Computed values

M-carbon (C) / r2SCAN meta-GGA / mean C–neighbor distance (4 nearest neighbors): 1.548 Å
PbSiGeC (I2₁2₁2₁, No. 24) / GGA-PBEsol / mean C–neighbor distance (4 nearest neighbors): 2.131 Å
SnSi₃C₄ (Cm, No. 8) / r2SCAN meta-GGA / mean C–neighbor distance (4 nearest neighbors): 1.856 Å